Simulation summary

interstitial O at the Σ27 35.4° asymmetric GB (1 -4 1)/(-11 -4 5) in fcc Rh (MLFF-screened site, rank 3 out of 146 counting from the most stable, areal solute concentration 1.09 atoms/nm²) was studied in GGA-PBEsol (remark: not checked against measurements), where its E_seg relative to the most stable site in bulk Rh (negative if bound) equals -2.24 eV.